Calculated properties

According to DFT-PBEsol, ordered Ta0.5Nb0.5O2 (space group P21/c, #14) (under biaxial strain of +2.4% in the (100) plane) has an electronic density of states near the Fermi level (within about 0.4 eV) of 0.418 states/eV per atom, an energy difference ΔE with respect to the unstrained lattice of 15.87 meV/atom and an avg. in-plane stress (+ = tension) of 9.601 GPa. At the DFT (LDA) level, MoAl2 (space group I41/amd) (+2% biaxial strain in the (001) plane) shows an electronic density of states near the Fermi level (within about 0.4 eV) of 0.806 states/eV per atom. At the DFT-PBE level, Hf1 O7 Ru1 Sr3 (space group I4mm, #107) ((001)-plane biaxial strain: +1.6%, cell clamped out of plane) (remark: doubtful) shows an electronic density of states near the Fermi level (within about 0.4 eV) of 0.243 states/eV per atom and an energy difference ΔE with respect to the unstrained lattice of 6.561 meV/atom. According to PBE+D3(BJ), Al2 As1 B4 N5 (space group P3m1, #156) has an electronic density of states near the Fermi level (within about 0.4 eV) of 0.161 states/eV per atom.